First-principles data

oxygen vacancy near the interface between nitrided SiO2 and the polar faces of 4H-SiC, 0.9 Å into the amorphous SiO2 from interface 1, the Si face, (0001), of 4H-SiC against nitrided SiO2 by HSE06 (remark: one site in one model; a metastable level; this method missed its lab check) -> E(+2/+1) − EV in terms of the 4H-SiC valence band edge 0.46 eV, E(+1/0) − EV in terms of the 4H-SiC valence band edge 0.03 eV